Computed values

Within r2SCAN+rVV10, Ce2SbTe (P4/mmm, tetragonal) is found to have a formation energy of -1.6 eV per atom.

Ga27BiAs26 (F-43m, cubic) was studied in r2SCAN, where its formation energy equals -0.4 eV per atom.

LuGaCl (P-3m1, trigonal) was studied in r2SCAN+rVV10, where its formation energy equals -1.5 eV per atom.

LaRhSn2 (Cmcm, orthorhombic) was studied in r2SCAN+rVV10, where its formation energy equals -0.9 eV per atom.

ThMg2Ge2 (P4/mmm) was studied in r2SCAN, where its formation energy equals -0.5 eV per atom.

Within r2SCAN, TiSi31 (I-43m, cubic) is found to have a formation energy of 0.1 eV per atom.

ZrOs (Pm-3m) was studied in r2SCAN, where its formation energy equals -0.6 eV per atom.

ScAuGe (P63mc, hexagonal) was studied in r2SCAN, where its formation energy equals -0.8 eV per atom.

Within r2SCAN+rVV10, beta-V2O5 is found to have a formation energy of -2.5 eV per atom. Measurements on V2O5 (Pmmn) find a formation enthalpy of -373 kcal/mol (298 K).

SrRhSn2 (Cmcm) was studied in r2SCAN+rVV10, where its formation energy equals -0.7 eV per atom.

Within HSE06, Na7Lu8MgS16 (R-3m, rhombohedral) is found to have a formation energy of -2.0 eV per atom.

Within HSE06+D3, zinc blende InP is found to have a formation energy of -0.3 eV per atom. Measurements on it find a formation enthalpy of -88.7 kJ/mol (298 K).

Ta2OsB2 (P4/mnc) was studied in r2SCAN+rVV10, where its formation energy equals -0.7 eV per atom.

Within PBEsol, YCu26 (Fm-3m, cubic) is found to have a formation energy of 0.0 eV per atom.